Simulation summary

| formula | symmetry | case | method | remark | overall reaction energy per atom removed [eV] |
|---|---|---|---|---|---|
| surface-fluorinated α-Al₂O₃(0001), 15.3 F nm⁻² | - | reaction Al* + 3 F* + 2 Hacac(g) → Al vacancy + AlF(acac)2(g) + 2 HF(g) at a top Al atom (originally bonded to 3 O and 3 F), in-plane supercell area: 1.37 nm2 | RPBE//r2SCAN+rVV10 | r2SCAN+rVV10 missed its lab check on which materials etch | 1.93 |
| AlF₃ (bulk) | R-3c | etch reaction AlF3(s) + 3 H(Me2amd)(g) → Al(Me2amd)3(g) + 3 HF(g) (Me2amd = N,N'-dimethylacetamidinate) | HSE06-D3(BJ)//r2SCAN+rVV10 | only r2SCAN+rVV10 has a lab check's verdict | 3.87 |
| β-ZrF₄ (100) surface | - | reaction Zr* + 4 F* + 4 HCl(g) → Zr vacancy + ZrCl4(g) + 4 HF(g) at a top Zr atom (originally bonded to 6 F), in-plane supercell area: 1.54 nm2 | RPBE//r2SCAN+rVV10 | r2SCAN+rVV10 missed its lab check on which materials etch | 1.62 |